Simulation summary

neutral complex [SnCl₂(H₂O)] in water, trigonal pyramidal, singlet
functional: B3LYP-D4/C-PCM with no outer waters
minimum tin-to-chlorine bond distance: 2.513 Å
d_max(Sn–Cl): 2.518 Å
Sn–O(H2O) bond length: 2.378 Å